## clean RuAl(110), surface Ru atom (bonded to 6 Al and 4 Ru, and to B and Cl of the adsorbate; 0.1 Å above the adsorbate-free surface's top heavy atom; one of 2 alike) beside reacted BCl3 (split into BCl2 (on Ru) and Cl (on Al and Ru)), surface coverage 1.00 nm⁻²
r2SCAN+rVV10 results
remark: other products may be lower
d_min(Ru–Al): 2.54 Å
longest Ru–Al bond length: 2.67 Å
shortest Ru–Ru bond length: 2.93 Å
longest Ru–Ru bond length: 3.07 Å
Ru(surface)-B(adsorbate) bond distance: 2.09 Å
Ru(surface)-Cl(adsorbate) bond distance: 2.57 Å